DFT results

Cs₂NaLi₃As₂ (#6) | r²SCAN | lattice parameter along the a axis 6.865 angstrom | unit-cell edge length b 4.634 angstrom | unit cell dimension c 7.236 angstrom
W₃Se₂Te₄ (#156), indium-on-tungsten substitution (site 2 of 3), 1 in 12 | LDA (remark: doubtful) | theoretical largest gap near EF 0.572 eV
NbV₂Ga₂ (#127), neutral gallium vacancy, 30-atom cell, from the pure elements | HSE06 (remark: doubtful: it includes the strain energy of another functional's geometry) | energy of formation 3.51 eV
HfZr3S8 (P2/m), sheet, 2 layers | rVV10 | hole effective mass (harmonic mean over directions) 0.275 m_0
Ta₂Ni₃Al (#194), (101̄0) face, 12.6 Å film | EAM (force field) | surface energy 2.12 J/m²
ZrMnGa₅ (#123) | PBEsol+DMFT | maximum long-time d-shell magnetic moment in the paramagnetic phase 1.045 μ_B | max. d-shell μ_inst 2.152 μ_B
orthorhombic SiAs2 (Pbam), sheet, 2 layers | HSE06+D3 | electron affinity (EA) 3.73 eV
Y₂Ag₂Sn (#127) | rev-vdW-DF2 (remark: doubtful: it includes the strain energy of another functional's geometry) | enthalpy of formation -0.49 eV atom⁻¹